Computed values

With PBEsol on r²SCAN geometries, we obtain for Be_W substitutional defect in amorphous W36Si14N50 (site average) (remark: not checked against measurements; a learned potential made the glass; some hops don't start from their lowest state; some hops differ from the host atom's; other atoms move most in some hops; sites were chosen for an easy hop of the host's atom) a Q − Q_self for the vacancy hop, with W as the self-diffusing atom (barrier difference less binding) of -0.84 eV.
With PBEsol on r²SCAN geometries, we obtain for Li_W substitutional defect in amorphous W50Si20N30 (site average) (remark: not checked against measurements; a learned potential made the glass; only 1 site gave a value; sites were chosen for an easy hop of the host's atom) a Q − Q_self for the vacancy hop, with W as the self-diffusing atom (barrier difference less binding) of -1.17 eV.